Calculated properties

Formula, Symmetry, Theory, Remark, Highest-frequency Γ mode without LO–TO splitting [1/cm]
orthorhombic Pd₄ZnCuAl₂, Cmmm, HSEsol, without LO-TO splitting, 300